Crystal	System	Method	Remark	Work function φ [eV]
Ta4SeP	free-standing 2D crystal	PBEsol	doubtful	3.86
SbNbTe4	free-standing 2D crystal, +3% uniaxial strain in its plane, at right angles to a shortest lattice vector	PBEsol	-	4.48
PbHfNP	sheet, -3% biaxial strain in its plane	PBE	doubtful	5.10
NbSe2	free-standing 2D crystal	LDA	-	5.78
SnTiS2Se2	sheet	PBEsol	doubtful	6.02
TaIrTe4	free-standing 2D crystal, +0.5% biaxial strain in its plane	LDA	-	4.77
PdTaNbS6	free-standing 2D crystal, +1% biaxial strain in its plane	PBEsol	-	5.60
In2STe2	free-standing 2D crystal	PBE	doubtful	5.57
NiCoSeTe	free-standing 2D crystal	LDA	doubtful: it relaxed to a cell whose proportions differ from the given one's by over 8%	4.42
Pb3GeSSe7	sheet, on the lattice of Sn3GeSSe7	PBEsol	-	5.64
NbWS2Se2	free-standing 2D crystal, -0.75% biaxial strain in its plane	r2SCAN+SOC	doubtful	5.53
Zr2SSe2Te	sheet, +2% biaxial strain in its plane	PBE	-	5.04
NbSnSe4	sheet	PBE	doubtful	5.29
YTe3	sheet	LDA+SOC	-	5.02
CoPd5Br2	free-standing 2D crystal, on the lattice of CoPd5I2	r²SCAN	-	5.36
HfSeTe	sheet	PBE	-	4.72